compound	space group	functional	calculated band gap [eV]
Bi2ThO4F2	Cmcm	HSE06	3.66
tetragonal Ba₂HfO₈Si₂	#100	HSE06	6.04